compound; symmetry; case; method; remark; result
Ba2 Cu2 In1; Immm; -; PBEsol; -; softest optical mode frequency at q = 0 (negative if unstable) 68.42 cm-1
As1 O5 Ta1; P4/nmm; -3.6% uniaxial strain along [110]; r2SCAN; -; "softest optical mode frequency at q = 0 (negative if unstable) -99.29 cm-1; direction-averaged optical dielectric constant 3.912; n_avg (long-wavelength limit, mean over directions) 1.978"
Al1 Mo1 Ti1; P6₃/mmc; -; PET-MAD-S 1.6 (machine-learned potential); -; softest optical mode frequency at q = 0 (negative if unstable) 68.71 cm-1
Ba2MgS3; P-3m1; -; PBEsol; -; "softest optical mode frequency at q = 0 (negative if unstable) 66.86 cm-1; direction-averaged optical dielectric constant 5.597; n_avg (long-wavelength limit, mean over directions) 2.366; birefringence Δn (ne − no) 0.027"
Co1 Mn7; Fm3̄m; -; HSE12; doubtful; softest optical mode frequency at q = 0 (negative if unstable) 64.39 cm-1
Al1 As1 Ga1 P1; R3m; -; r2SCAN; -; "softest optical mode frequency at q = 0 (negative if unstable) 77.75 cm-1; lattice thermal conductivity at 300 K, averaged over x, y and z 49.48 W m⁻¹ K⁻¹; phonon thermal conductivity κph in the plane normal to c at 300 K 51.15 W m⁻¹ K⁻¹; lattice thermal conductivity parallel to c (300 K) 46.12 W m⁻¹ K⁻¹; mean κ_lat of the monoisotopic crystal at T = 300 K 50.92 W m⁻¹ K⁻¹"
Hg3 Se3 Te1 Zn1; Cm; -; Stillinger-Weber (force field); -; softest optical mode frequency at q = 0 (negative if unstable) 63.50 cm-1
Al1 Pd2 V1; Fm3̄m; -; r2SCAN; not the ground state; softest optical mode frequency at q = 0 (negative if unstable) 115.2 cm-1